Computed values

Calculations on a neutral Br vacancy in BeBr2 (Ibam) (30-atom cell) with HSE06@PBE yield a theoretical widest gap near the Fermi level of 2.518 eV, a theoretical gap between filled and empty levels of 2.518 eV, a net spin moment of the cell of 1 μB and a largest spin moment on one atom of 0.073 μB.